Computed values

Rh2PtCuAl8 in C222; TM; D(E) averaged from about 0.4 eV below to about 0.4 eV above EF 0.407 states/eV per atom
ZnAl2O4 spinel, silver at the aluminum position, doped with 6.25% silver; HSE06; calculated widest band gap in the vicinity of the Fermi level 2.684 eV; calculated occupied-unoccupied gap 2.365 eV; net spin magnetization integrated over the cell 2 μ_B; max. atomic spin moment ms 0.814 μ_B
Al2BP3(1 0 0) surface in Imm2, thickness t = 5.4 Å; HSE06; calculated band-gap energy 0.90 eV
HfTeH2(11-20) surface in R3m, thickness t = 7.1 Å; r2SCAN; E_surf 0.57 J/m^2
Al4NPAs2 in Pmm2, oxygen at the nitrogen position, 1-in-4 replacement; HSE06; D(E) averaged from about 0.4 eV below to about 0.4 eV above EF 0.076 states/eV per atom
Cs2NiCl5 in I4mm; r2SCAN+rVV10; electron band mass 2.57 m0
Cr5Ge3C in P6_3/mcm; HSE06; D(E) averaged from about 0.4 eV below to about 0.4 eV above EF 0.253 states/eV per atom; spin polarization near EF -21.80 %; max. atomic spin moment ms 2.743 μ_B
La3FeC3(0 0 1) surface in Cmcm, thickness t = 8.2 Å; r2SCAN; magnetic moment per atom 0.29 Bohr magnetons per atom